First-principles data

Q: What does HSE06 give for PdRb<sub>2</sub>H<sub>4</sub> [I4/mmm]?
A: The m<sub>e</sub>* is 0.88 mₑ.

Task: estimate the PBEsol result for a neutral missing Nb atom in Al<sub>4</sub>NbZr [F-43m] (24-atom host supercell).
Answer: average DOS within approximately ±0.4 eV of the Fermi level 0.529 states/eV per atom

Q: What does LDA give for a Nb-on-Si substitution in α-FeSi<sub>2</sub> (1 in every 16 substituted) (remark: doubtful: it includes the strain energy of another functional's geometry)?
A: The ΔE<sub>sub</sub> is 1.5 eV.

Q: What does PBEsol give for AlGa2Si3P3 [Cm]?
A: The theoretical Vickers hardness (H<sub>v</sub>, empirical model) is 8.032 GPa, the polycrystalline longitudinal sound velocity is 7.087 km s⁻¹, the transverse acoustic velocity v<sub>T</sub> in polycrystalline form is 4.115 km s⁻¹ and the elastic-constant Debye temperature T<sub>D</sub> is 499.3 K.

Task: estimate the PBEsol result for a W-on-Ti substitution in Heusler AlCo<sub>2</sub>Ti [Fm-3m] (1 in every 8 substituted).
Answer: ΔE<sub>sub</sub> 1.6 eV

Task: estimate the r2SCAN result for a Ta-on-Y substitution in zircon-type VYO<sub>4</sub> (1 in every 6 substituted) (remark: doubtful: it includes the strain energy of another functional's geometry).
Answer: ΔE<sub>sub</sub> 5.1 eV

Task: estimate the HSE06 result for the (0 1 0) face of SnTa<sub>2</sub>O<sub>6</sub> [C2/m] (3.8 Å thick).
Answer: E<sub>vac</sub> − E<sub>CBM</sub> 3.3 eV

Task: estimate the PBEsol result for GaHg<sub>2</sub>AgSe<sub>4</sub> [I-42m].
Answer: heat of formation -0.3 eV per atom

Q: What does PBEsol give for Cu<sub>2</sub>MgSiSe<sub>3</sub>Te [Cm]?
A: The heat of formation is -0.4 eV per atom.

Q: What does r2SCAN give for neutral B on the N site in Mg<sub>3</sub>BN<sub>3</sub> [P6<sub>3</sub>/m] (28-atom host supercell)?
A: The M<sub>tot</sub> per cell is 2 Bohr magnetons and the largest single-site spin moment (m<sub>max</sub>) is 0.547 Bohr magnetons.

Q: What does HSE06 give for a Bi-on-Ca substitution in CaSr<sub>3</sub>F<sub>8</sub> [I4/mmm] (1 in every 4 substituted) (remark: doubtful: the run may have ended in a false, metastable or unconverged electronic or spin state)?
A: The ΔE<sub>sub</sub> is 8.3 eV.

Task: estimate the r2SCAN result for the (1 0 0) face of NiRh<sub>3</sub>B<sub>2</sub> [C2/m] (16.4 Å thick).
Answer: average DOS within approximately ±0.2 eV of the Fermi level 0.724 states/eV per atom

Q: What does r2SCAN give for a Te-on-I substitution in RbGeBr<sub>2</sub>I [P2<sub>1</sub>/m] (1 in every 6 substituted)?
A: The calculated E<sub>LUMO</sub> − E<sub>HOMO</sub> is 0.000 eV.

Task: estimate the LDA result for the (10-10) face of InAu [P6<sub>3</sub>/mmc] (11.2 Å thick).
Answer: E<sub>vac</sub> − E<sub>F</sub> 4.1 eV

Task: estimate the HSE06 result for In5N2PAs2 [R3m].
Answer: calculated band gap 0.0 eV

Task: estimate the B3PW91 result for TiHf<sub>3</sub>SSe<sub>7</sub> [P3m1].
Answer: calculated widest band gap in the vicinity of the Fermi level 1.114 eV and calculated E<sub>LUMO</sub> − E<sub>HOMO</sub> 1.114 eV

Task: estimate the PBEsol result for the (010) surface of Ag2AuGaF6 [C2/m] (12.8 Å film).
Answer: surface formation energy 0.2 J m-2

Task: estimate the r2SCAN result for a B-on-Al substitution in Al<sub>2</sub>In<sub>2</sub>ScN<sub>5</sub> [Imm2] (1 in every 10 substituted).
Answer: calculated widest band gap in the vicinity of the Fermi level 1.986 eV and calculated E<sub>LUMO</sub> − E<sub>HOMO</sub> 1.986 eV

Task: estimate the HSE06 result for Pb substituting for Ge in SrRh2SiGe [I4mm] (1 in 5).
Answer: average DOS within approximately ±0.4 eV of the Fermi level 0.242 states/eV per atom

Task: estimate the r²SCAN-L result for a neutral Mo-on-Pt antisite in MoCo4Pt [F-43m] (24-atom cell, from the pure elements) (remark: doubtful: it includes the strain energy of another functional's geometry).
Answer: formation energy 0.1 eV

Q: What does PET-OMat-S (machine-learned potential) give for a Bi-on-Nb substitution in ferroelectric NbLiO<sub>3</sub> (1 in every 8 substituted)?
A: The ΔE<sub>sub</sub> is 6.6 eV.

Q: What does r2SCAN give for the (11-20) face of SnPbO<sub>3</sub> [R-3c] (11.6 Å thick)?
A: The ionization potential is 5.9 eV.

Q: What does r2SCAN give for Ba<sub>4</sub>Rb<sub>3</sub>CsAs<sub>2</sub>Sb<sub>2</sub> [I4mm]?
A: The heat of formation is -0.9 eV per atom.

Q: What does GFN1-xTB (tight binding) give for Pd16AgAu [C2/m]?
A: The cell volume per atom is 16 Å³ per atom.

Task: estimate the r2SCAN result for a neutral missing C atom (site 4 of 4) in Al<sub>2</sub>Mo<sub>3</sub>Nb<sub>3</sub>C<sub>4</sub> [P3m1] (48-atom host supercell).
Answer: mean radial displacement of the defect's first coordination shell (positive outward) -0.046 Å and maximum host-atom displacement 0.080 Å

Task: estimate the vdW-DF3-opt1 result for NiCu3Ru5 [Imm2].
Answer: average DOS within approximately ±0.4 eV of the Fermi level 0.968 states/eV per atom

Q: What does r2SCAN give for an As-on-Te substitution (site 4 of 4) in a sheet of TiZrSe<sub>2</sub>Te<sub>2</sub> (1 in every 12 substituted)?
A: The average DOS within approximately ±0.4 eV of the Fermi level is 0.210 states/eV per atom.

Task: estimate the HSE03 result for the (10-10) face of NiRhP [P-62m] (20.4 Å thick) (remark: doubtful: it includes the strain energy of another functional's geometry).
Answer: surface formation energy 1.7 J m-2

Task: estimate the r2SCAN result for a neutral Zn vacancy (next to 4 Te) in CdZn3Se2Te2 [Pmm2] (32-atom cell).
Answer: mean radial displacement of the defect's first coordination shell (positive outward) -0.192 Å and maximum host-atom displacement 0.206 Å

Q: What does r2SCAN give for a neutral Ga vacancy in Zr2Ga [P63/mmc] (36-atom cell, Ga-rich)?
A: The formation energy is 3.7 eV.

Task: estimate the MS0 result for the (10-10) face of Al<sub>4</sub>NiLaGe<sub>2</sub> [R-3m] (5.9 Å thick) (remark: doubtful: it includes the strain energy of another functional's geometry).
Answer: surface formation energy 1.4 J m-2

Q: What does PET-OMat-S+D3(BJ) (machine-learned potential) give for Bi3SbS2Se2Te2 [Pm]?
A: The cell volume per atom is 29 Å³ per atom.